First-principles data

* bare ruthenium(0001), HfCl4 adsorbed on a full inhibitor layer of benzaldehyde (bound by benzaldehyde → C7H5O* + ½ H2; 2.5 per nm²), 1.57 nm² periodic slab model: r2SCAN+rVV10 (remark: the inhibitors move aside, over an unknown barrier) shortest distance from the molecule's Cl to the surface's Ru 2.61 Å, shortest distance from the molecule's Hf to an inhibitor's O 1.96 Å, height of the precursor's Hf above the undisturbed layer's top heavy atom -0.9 Å, net Bader charge of the adsorbed molecule -0.03 e